First-principles data

Lu2CCl2 in R-3m, at 1 GPa | r2SCAN+D4 | direction-averaged hole mass mh (harmonic mean) 0.977 m₀
Be2Se5Zn3 in R3m, #160 | r²SCAN | direction-averaged hole mass mh (harmonic mean) 0.379 m₀
BaLaPSe in R3m | LAK | direction-averaged hole mass mh (harmonic mean) 0.720 m₀
C8H6N2O2S4 in P-1, #2, 1.5 GPa | rVV10 | direction-averaged hole mass mh (harmonic mean) 0.573 m₀